1. hydroxylated β-Ga2O3(010) surface with 5.8 terminal and 5.8 bridging OH groups per nm², band of the bend of OH bonded to two Ga (the 6th highest in wavenumber of 6 such; 2 modes per cell), cell covering 1.4 square nanometres: r2SCAN+rVV10 (remark: not checked against measurements; noisy force constants) IR band intensity per simulation cell (electric field along the surface normal) 0.1 km/mol
2. gas-phase dissociative ionization e⁻ + CoMe(CO) → CoMe⁺ + CO + 2 e⁻: ωB97M-V//ωB97X-D3(BJ) (remark: not checked against measurements) 0 K thermochemical threshold energy 8.82 eV
3. Si3Ge in the P-4m2 structure with 4.17% In occupancy of the Si sublattice (1.5×10²¹ cm⁻³), ordered alloy, periodic array of neutral dopants, site beside 2 Si and 2 Ge, at the undoped r2SCAN lattice, site symmetry mm2, no spin-orbit coupling: LAK on r2SCAN geometries (remark: not checked against measurements; another form is close in energy, and other methods may prefer it) energy of the conduction valley at 0.33 of the way from Γ to Z relative to the band edge (undoped host) 0.156 eV, change on doping in the energy of the conduction valley at 0.33 of the way from Γ to Z relative to the band edge 0.022 eV
4. bare bixbyite Y2O3(111), ligand transfer O* + SOCl2 → O-SOCl* + Cl*, which hands Cl to a top Y atom (originally bonded to 5 O), 1.94 nm² cell: transition-state theory on rev-vdW-DF2//r2SCAN+rVV10 (remark: not checked against measurements; a lower path may exist) log10 of the rate constant (s⁻¹) from the adsorbed state at 150 °C 5.9, log10 of the rate constant (s⁻¹) from the adsorbed state at 250 °C 7.1, log10 of the rate constant (s⁻¹) from the adsorbed state at 350 °C 8.0